Computed values

RhCl(CO)2 adsorbed on the Rh(100) surface by r²SCAN+rVV10//rev-vdW-DF2 (remark: the same calculation in rev-vdW-DF2 missed its lab check on binding energies; some starts fell apart, so it may be short-lived) => adsorption free energy in the harmonic approximation at 200 °C and 10 Pa -3.20 eV, adsorption free energy in the harmonic approximation at 300 °C and 10 Pa -2.92 eV, adsorption free energy in the harmonic approximation at 400 °C and 10 Pa -2.65 eV
SiF2(CH3)2 adsorbed on Pt(111) by r²SCAN+rVV10//rev-vdW-DF2 (remark: the same calculation in rev-vdW-DF2 missed its lab check on binding energies) => adsorption free energy in the harmonic approximation at 200 °C and 10 Pa 0.60 eV, adsorption free energy in the harmonic approximation at 300 °C and 10 Pa 0.83 eV, adsorption free energy in the harmonic approximation at 400 °C and 10 Pa 1.05 eV